When YCu4Hg (space group F-43m) is calculated with DFT-r2SCAN, the mean atomic volume is 15 Å³ per atom.